[r²SCAN on HSE06 geometries] wurtzite GaN in P63mc, Li on Ga's site next to Sc on Ga's site, charge 0, spin 1, about Cs symmetry, nucleus: Ga with 4 N at 1.93 to 1.95 Å, 1.95 Å from the atom with the most spin, mean of 2 alike: ⁶⁹Ga nuclear quadrupole coupling eQV_zz/h = 11.9 MHz, net spin within the atom's Voronoi cell = -0.007 electrons
[DD-PBE0 on HSE06 geometries] beta-Ga2O3 in C2/m, no. 12, Rh_Ga center, charge +2, spin 1, on the Ga site with 6 O at a mean 2.00 Å, about Cs symmetry, nucleus: Ga with 6 O at 1.91 to 2.10 Å, 3.12 Å from the atom with the most spin, mean of 2 alike: ⁶⁹Ga nuclear quadrupole coupling eQV_zz/h = 16.3 MHz, net spin within the atom's Voronoi cell = -0.003 electrons
[PBEsol on HSE06 geometries] ZnGaInO4 in P2/m, no. 10, (Li_Zn–Li_Zn) defect complex, Ga and Zn ordered in rows, charge -1, spin 1/2, about Cs symmetry, nucleus: Ga with 4 O at 1.84 to 1.86 Å, 2.64 Å from the atom with the most spin: ⁶⁹Ga nuclear quadrupole coupling eQV_zz/h = -10.8 MHz, net spin within the atom's Voronoi cell = -0.003 electrons
[DD-PBE0 on HSE06 geometries] ordered Hf0.5Zr0.5O2 in Pc, no. 7, (W_Hf–Ga_Hf) defect complex, polar orthorhombic phase, Hf and Zr in alternate (001) planes, charge 0, spin 1/2, about C1 symmetry, nucleus: Ga with 6 O at 1.93 to 2.25 Å, part of the defect, 3.71 Å from the atom with the most spin: ⁶⁹Ga nuclear quadrupole coupling eQV_zz/h = 9.48 MHz, net spin within the atom's Voronoi cell = 0.000 electrons